## Ti-substituted 3C-SiC (F-43m) at a doping level of 3.0×10²¹ atoms/cm³ (6.25% of Si lattice positions), neutral dopants on a regular lattice, r2SCAN cell of the dopant-free crystal, SOC off
r2SCAN results
remark: not checked against measurements
mean energy of the lowest Ti d level in the conduction band above the valence band edge: 3.17 eV
low-energy edge of the lowest titanium d level in the conduction band above the valence-band edge: 2.59 eV
upper band edge of the lowest Ti d-like conduction-band state above the valence band maximum: 3.76 eV
occupancy of the lowest Ti d level in the conduction band: 0.0 %
localization on Ti of the lowest Ti d level in the CB: 67 %